Calculated properties

Crystal, Space group, Functional, Largest atomic moment [μB], Magnetisation [T], Lead of parallel spins over the best other order [meV per magnetic atom]
cubic Sr₃IrO₆, "Ia3̄, #206", r2SCAN+rVV10, 1.18, 0.00, -32